Computed values

DFT-PBE predicts that the (10-10) surface of wurtzite GaAs (space group P6_3mc) (7.0 Å slab) has a specific surface energy of 0.47 J/m². In experiments on GaAs (zinc-blende, F-43m), the surface energy is 0.86 J/m² ((110) face).